Computed values

[DD-PBE0] an O vacancy holding two H in amorphous In-Ga-Zn oxide (In:Ga:Zn = 1:4:1) (remark: a learned potential made the glass; not checked against measurements): std. dev. of ΔE_r per H over sites, vacancy filled from H2 gas, charge 0 when empty and 0 when filled, Fermi level at the conduction band minimum = 0.25 eV, std. dev. of ΔE_r per H over sites, vacancy filled from H2 gas, charge +2 when empty and 0 when filled, Fermi level at the conduction band minimum = 0.23 eV